* monoclinic zinc titanium molybdenum oxide (Zn4TiMo3O12) (Cm): r²SCAN E_form -2.10 eV/atom
* cubic intermetallic Sc17Co8Ga7 (Fm-3m): r²SCAN elastic shear modulus 54 GPa, E 134 GPa